Calculated properties

BaLaPd2P2 (P-3m1) / r2SCAN meta-GGA / volume: 22.8 Å³/atom
ilmenite-type NiMnO₃ (R3̄), ε_biax = -3% in the (0001) plane / DFT (PBEsol) / volume: 8.7 Å³/atom